{"formula": "Si3N4(10-10) (β), bare then modified, 2 N ⟶ 3 O at 3.0 nm⁻²", "case": "recoil ejection of SiO from the surface, SiO (bridging ligands included) kicked normal to and out of the surface, 1 Si-N, 2 Si-O and 1 O-Si bonds to the surface, Si lying 1.04 Å below the top atom, 1.32 nm² lateral cell, 0 K", "xc": "r²SCAN", "bond length d_Si–N to the substrate before the impulse [angstrom]": 1.74, "average Si-O bond length to the surface before the kick [angstrom]": 1.70, "bond length d_O–Si to the substrate before the impulse [angstrom]": 1.62, "d_Si–O (intragroup, before kick) [angstrom]": 1.65, "total Bader charge of the group before recoil [e]": 1.53, "q_Bader of the kicked Si (before the kick) [e]": 3.16}